Computed values

F6Mn2Sn(11-20) in P-31m, slab thickness = 11.1 Å; r²SCAN; surface energy 0.30 J m⁻²
BiGe2HfO8(1 0 0) in I-4m2, slab thickness = 10.2 Å; HSEsol; electron work function 7.29 eV
IrNi2CuAl4 in Pmm2, neutral Cu-on-Ir antisite (next to 8 Al, 3 Cu and 3 Ir), 32-atom cell, from the pure elements; LDA (remark: doubtful: it includes the strain energy of another functional's geometry); ΔE_f 1.49 eV
Pu(0 1 0) in Fddd, slab thickness = 4.1 Å; HSE06; electron work function 3.30 eV
FeNb2S6 in C2/m, sheet, 2L; r²SCAN; electron work function 5.57 eV
ordered Li2S0.5Se0.5(1 0 1) in P4/mmm, slab thickness = 16.7 Å; HSE06; computed VBM–CBM gap 4.11 eV
Cu3Au-type Ni3Pt(3 1 1), slab thickness = 6.5 Å; HISS; electron work function 4.59 eV
Mn6Co5Ga in Cmmm, (010) surface, 6.0 Å film; HSE06; computed VBM–CBM gap 0.00 eV
Mo3Se8V in Imm2, neutral O interstitial, 24-atom supercell; rVV10; displacement d_max of the most displaced host atom 0.581 angstrom
NaH in Fm-3m, (001) surface, 9.6 Å film; LDA; surface energy 0.29 J m⁻²
IrRu3(0001) in P6_3/mmc, slab thickness = 8.6 Å; PBEsol; electronic DOS in a window of about ±0.2 eV centered on the Fermi energy 1.133 states/eV per atom
Nb5Ni, (010) film, about 13 Å thick ({110} on the underlying cubic axes); r²SCAN; electronic DOS in a window of about ±0.2 eV centered on the Fermi energy 1.139 states/eV per atom